Crystal	Symmetry	Case	Method	Remark	Result
Sb-substituted InAs (F-43m, 1.56% Sb occupancy on the As site, 2.8×10²⁰ cm⁻³)	-	neutral dopants in a periodic supercell, lattice constants fixed at the undoped r2SCAN+rVV10 values, without SOC	LAK on r2SCAN geometries	not checked against measurements	conduction band velocity normalized to the undoped band's at the level one electron per dopant would reach (corrected for the dopant array's band folding) 1; conduction-band spectral weight after unfolding, at the energy one electron per impurity atom would reach 99 %; Sb character of the CB (at E_F for 1 e⁻ per dopant) 0.5 %; percentage contribution of the replaced atom to the undoped conduction band, at the level it would fill to if each dopant gave one electron 0.6 %
In-Ga-Zn oxide (amorphous, 2:3:1 metal atomic ratio)	-	O atom (bonded to 1 In, 2 Ga and 1 Zn; 2.70 Å from the defect) at an O vacancy with one H 6.0 Å away (charge -1; as H on metal; the missing O was bonded to 1 In and 2 Ga; the metals nearest to the vacant site are In at 2.0 Å, Zn at 2.3 Å, Ga at 2.5 Å, Ga at 3.0 Å and In at 3.1 Å)	DFT-r2SCAN	such values missed their lab check; a learned potential made the glass; it may ionize in a larger cell; metals trap two of the electrons, and in HSE06 such forms are almost never as stable as charge +1	nuclear quadrupole coupling constant C_Q of ¹⁷O 1.77 MHz; asymmetry parameter η of the electric field gradient tensor 0.68
monoclinic ZrO2	P21/c	Cl on O's site next to Y on Zr's site, charge -1, spin 1/2, on the O site with 3 Zr at a mean 2.09 Å, about C1 symmetry, nucleus: Cl with 2 Zr at 2.44 to 2.46 Å, 3 O at 2.62 to 2.75 Å and 1 Y at 2.67 Å, part of the defect, 2.46 Å from the atom with the most spin	DFT-HSE06	the sign means little, as η is near 1	³⁵Cl nuclear quadrupole coupling constant e²qQ/h -11.2 MHz; η_Q 0.91
OH-terminated α-cristobalite SiO2(101) with 4.9 single Si-OH groups per nm²	-	band of the O-H stretch of OH bonded to Hf and Ti (one mode per cell) at the reacting site after the step Hf-O-H* + TiCl4 → Hf-O-TiCl3* + HCl (earlier: HfCl4 binds at O-H and loses Cl as HCl, then H2O replaces the grafted group's Cl with OH, releasing HCl (three times)), simulation cell of 1.6 nm²	DFT-PBEsol	not checked against measurements; the product may have lower forms	IR intensity per cell with the field normal to the surface 2.4 km/mol
amorphous In-Ga-Zn oxide (In:Ga:Zn = 1:2:1)	-	O atom (bonded to 1 In, 1 Ga and 1 Zn; 3.27 Å from the defect) at an O vacancy (charge +2; the missing O was bonded to 1 In and 2 Ga; nearest metals Ga at 2.1 Å, Ga at 2.3 Å, In at 3.2 Å, In at 3.4 Å and Ga at 3.5 Å)	DFT-r2SCAN	such values missed their lab check; a learned potential made the glass; the structure isn't a minimum in HSE06; includes a lasting rearrangement of the glass	nuclear quadrupole coupling constant C_Q of ¹⁷O 4.25 MHz; asymmetry parameter η of the electric field gradient tensor 0.54
GaAs	-	substitutional carbon on the arsenic site adjacent to the gallium vacancy, M_tot = 0 μ_B at q = 0, M_tot = 1 μ_B at q = -1, metastable state at q = -1	DFT-HSE06	the same atoms are lower as another defect; the pair isn't bound at some charges	generalised configuration coordinate offset ΔQ between the 0 and -1 charge states 5.57 amu^½ Å; max. atomic displacement, 0/-1 0.61 angstrom
baddeleyite-type HfO2	-	substitutional nitrogen on the oxygen site adjacent to substitutional yttrium on the hafnium site, charge +3, spin 1/2, on the O site with 3 Hf at a mean 2.08 Å, about C1 symmetry, nucleus: O with 1 N at 1.34 Å, 2 Hf at 2.20 to 2.49 Å and 1 Y at 2.30 Å, 1.34 Å from the atom with the most spin	PBEsol on HSE06 geometries	-	¹⁷O isotropic hyperfine coupling constant -7.83 MHz; electron–nuclear dipolar coupling constant T for ¹⁷O (A∥ = A_iso + 2T) -29.8 MHz; ¹⁷O C_Q -10.9 MHz; Voronoi spin population of the atom 0.171 electrons
In-Ga-Zn oxide (amorphous, 3:2:1 metal atomic ratio)	-	O atom (neighbours Ga at 1.92 Å (which has 4 O), Ga at 1.96 Å (4 O), Ga at 1.97 Å (4 O), In at 2.45 Å (6 O); 2.22 Å from the defect) at an O vacancy (charge +2; the missing O was bonded to 1 In and 2 Ga; nearest metals Ga at 1.9 Å, Ga at 2.1 Å, In at 2.1 Å, In at 3.3 Å and Ga at 3.5 Å)	HSE06 ΔSCF on r2SCAN geometries	not checked against measurements; a learned potential made the glass; includes a lasting rearrangement of the glass; without the cell's charged background, about 0.2 eV higher per unit of positive charge	O 1s core-level binding energy shift relative to the O average in the defect-free film 1.52 eV
anatase (TiO2)	-	substitutional nitrogen on the oxygen site, overall spin moment 0 μB when the defect charge is +5, 1 μB when it is +4	HISS	it has rearranged away from the named sites; one charge is never the lowest (negative U); an unsure charge correction; the host also self-traps holes; such values missed their lab check	emission linewidth at 0 K for hole capture by the +4 charge state 0.67 eV
the reaction Ru(acac)2(CO)2* → Ru(acac)2(CO)* + CO* on Ru(10-15) precovered with 1.2 acac per nm²	-	1.69 nm² cell, acac: acetylacetonate	harmonic transition-state theory on RPBE//rev-vdW-DF2	may be too fast, as any rise to the separated fragments isn't counted; the reactant is unbound in this method, so this means little	log10 k_f(200 °C) in s⁻¹ 13.0; log10 k_f(300 °C) in s⁻¹ 13.1; log10 k_f(400 °C) in s⁻¹ 13.1
clean GaN(10-10) surface	-	C atom (bonded to 3 F and C; one of 2 alike) of intact adsorbed hexafluoroacetylacetone (enol), areal coverage of 1.01 per square nanometer	r2SCAN ΔSCF on r2SCAN+rVV10 geometries	not checked against measurements; at best metastable, as a reacted form is lower; less sure, as electrons probably drifted into a level that the hole pulls down	C 1s chemical shift relative to C bonded to 3 F and C in gas-phase Hhfac, mean of 2 such atoms -2.02 eV; final-state (screening) part of the C 1s shift (relative to C bonded to 3 F and C in gaseous Hhfac, a mean over 2 such atoms) -1.39 eV
the gas-phase oxidative addition Rh(CH2CHCH2)(CO)2 + Cl2 → Rh(CH2CHCH2)Cl2(CO)2	-	-	ωB97M-V on a saddle from the learned potential OrbMol-v2	not checked against measurements; DFT didn't confirm this saddle	singlet TS electronic energy with respect to the isolated reactants 64.3 kJ mol⁻¹
bare W(110) slab	-	C atom (bonded to H and 2 C; one of 2 alike) of intact adsorbed MgCp2, areal coverage of 0.88 per square nanometer	PBEsol ΔSCF on r2SCAN+rVV10 geometries	its lab check passed, but had no case like this; partly dissociated, with a bond stretched by over 18%	C 1s BE (vs. E_F, one-point calibration to experiment) 284.37 eV
α-Al2O3	-	cobalt interstitial defect, charge 0, spin 1/2, about C1 symmetry, nucleus: O with 4 Al at 1.84 to 1.94 Å, 2.53 Å from the atom with the most spin	DFT-HSE06	this charge is never the stable one	local p-channel spin population (PAW-sphere projection) -0.018 electrons
rutile SnO2	-	substitutional vanadium on the tin site, overall spin moment 1 μB when the defect charge is +2, 0 μB when it is +1	HISS	this method missed its lab check	(+/2+) CTL above the VBM 0.84 eV; (+/2+) CTL below the CBM 3.21 eV
[AsO(C6H4O2)(OH)]²⁻ anion in water	-	trigonal pyramidal, singlet, ligand bound by 1 phenolic O; ligand, in any protonation state: catecholate	B3LYP-D4/C-PCM with no outer waters	-	phenolic O–As bond distance 1.927 angstrom; As–O_oxo distance 1.702 angstrom; As–O_OH distance 1.846 angstrom